With DD-RSH-CAM, we obtain for P on Si's site in Sr2GaSiP (P21/m) (remark: further charges may be stable) a (0/+) donor level above the valence band of 0.41 eV and a (0/+) donor level below the conduction band of 0.01 eV.

Calculations on S on F's site in LiSbF6 (R-3) with DD-RSH-CAM (remark: further charges may be stable) yield a (−/0) acceptor level above the valence band of 9.35 eV and a (−/0) acceptor level below the conduction band of 3.29 eV.

With HSE06, we obtain for a V_{Zn} center in tetragonal Mg2HgZnS4 (#121) (remark: further charges may be stable) a (2+/4+) transition level above the valence band of 0.06 eV, a (2+/4+) transition level below the conduction band of 2.73 eV, a (0/2+) transition level above the valence band of 0.95 eV, a (0/2+) transition level below the conduction band of 1.84 eV, a (2−/0) transition level above the valence band of 1.52 eV and a (2−/0) transition level below the conduction band of 1.27 eV.

With r²SCAN+rVV10 with HSE06 band edges, we obtain for a H_{i} center in triclinic Au(SeO3)Cl (#2) a (0/+) donor level above the valence band of 1.90 eV and a (0/+) donor level below the conduction band of 0.85 eV.

With HSE06, we obtain for a V_{Te} center in tetragonal AgCd2AlTe4 (#121) a (0/2+) transition level above the valence band of 0.70 eV, a (0/2+) transition level below the conduction band of 1.13 eV, a (2−/0) transition level above the valence band of 1.57 eV and a (2−/0) transition level below the conduction band of 0.25 eV.

Calculations on Al on Ti's site in CaTiTeO6 (P312) with HSE06 yield a (−/0) acceptor level above the valence band of 1.03 eV and a (−/0) acceptor level below the conduction band of 3.27 eV.

With HSE06, we obtain for a Cl_{S} center in epsilon-indium(III) sulfide (remark: further charges may be stable) a (0/+) donor level above the valence band of 1.39 eV and a (0/+) donor level below the conduction band of 0.00 eV.

Calculations on an Al_{P} center in orthorhombic Ca3AlP3 (#62) (Wyckoff position 4c at (0.04, 0.25, 0.35)) with r²SCAN with HSE06 band edges yield a (+/2+) double donor level above the valence band of 0.33 eV, a (+/2+) double donor level below the conduction band of 1.23 eV, a (0/+) donor level above the valence band of 0.48 eV, a (0/+) donor level below the conduction band of 1.08 eV, a (−/0) acceptor level above the valence band of 0.99 eV and a (−/0) acceptor level below the conduction band of 0.57 eV.

Calculations on a N_{S} center in orthorhombic Ag2CdSnSe2S2 (#42) with r²SCAN+rVV10 with HSE06 band edges yield a (−/0) acceptor level above the valence band of 0.09 eV and a (−/0) acceptor level below the conduction band of 0.82 eV.

Calculations on a F_{O} center in zircon-type yttrium arsenate (#141) with r²SCAN with HSE06 band edges (remark: further charges may be stable) yield a (−/+) transition level above the valence band of 3.58 eV and a (−/+) transition level below the conduction band of 2.53 eV.

With r²SCAN with HSE06 band edges, we obtain for a Si_{Ga} center in monoclinic SrGaTaO5 (#15) (remark: further charges may be stable) a (0/+) donor level above the valence band of 4.79 eV and a (0/+) donor level below the conduction band of 0.44 eV.

Calculations on a Sr_{Cs} center in monoclinic CsSbPo2 (#14) with DD-RSH-CAM yield a (0/+) donor level above the valence band of 0.84 eV and a (0/+) donor level below the conduction band of 0.00 eV.